Computed values

Within r2SCAN meta-GGA, CaAlSiN3 (P21) is found to have a principal component of the electric field gradient at the calcium site of 1.27 ×10²¹ V/m², a Ca quadrupolar asymmetry parameter ηQ of 0.96, a modulus of the calcium nuclear quadrupole coupling e²Qq/h of 1.25 MHz, a Ca NQR frequency ν_NQR (highest line) of 0.241 MHz, a principal component of the electric field gradient at the aluminum site of -0.98 ×10²¹ V/m² and an Al quadrupolar asymmetry parameter ηQ of 0.97. Fe2 Ir5 Ni3 (C2/m) was studied in r2SCAN meta-GGA, where its log-log slope of magnetic moment versus volume equals 1.16 and its K equals 271 GPa.